DFT results

When the neutral bismuth vacancy (V_Bi) in a sheet of BiSbTe3 (20-atom supercell) is calculated with HSEsol (remark: doubtful), the vacuum work function is 5.5 eV.